r2SCAN+rVV10 with HSE06 band edges predicts that a Sn(100)/AlF3(11−20) stack has an electron barrier of 1.91 eV. r2SCAN+rVV10 predicts that a hexagonal CdS(10-10)/SnO2(110) junction has a work of separation of 1.21 J/m², a shortest distance across of 2.17 Å and an interface dipole of -0.99 eV. r2SCAN+rVV10 with HSE06 band edges predicts that Ge(111) with a V3Sb(111) overlayer (remark: this method failed a lab check: a barrier's change between two metals on one substrate) has an electron barrier of 0.81 eV and a hole barrier of -0.14 eV. r2SCAN gives a Cr3Si/GaN(10-10) Schottky contact an interface energy of 2.54 J/m².